sapphire (Al2O3), interstitial nitrogen, charge 0, spin 1/2, about C1 symmetry, nucleus: Al with 5 O at 1.80 to 2.00 Å and 1 N at 2.04 Å, 2.04 Å from the atom with the most spin / DD-PBE0 on HSE06 geometries (remark: the isotropic part lacks core polarization) / isotropic ²⁷Al hyperfine coupling a: 45.8 MHz / axial ²⁷Al hyperfine coupling b (A∥ = a + 2b): 7.13 MHz
wurtzite AlN in P63mc, O on N's site next to a vacancy of N, charge -1, spin 1/2, about Cs symmetry, nucleus: Al with 4 N at 1.88 to 1.91 Å, 3.44 Å from the atom with the most spin, mean of 2 alike / DD-PBE0 on HSE06 geometries (remark: the isotropic part lacks core polarization) / isotropic ²⁷Al hyperfine coupling a: 15.9 MHz / axial ²⁷Al hyperfine coupling b (A∥ = a + 2b): 1.12 MHz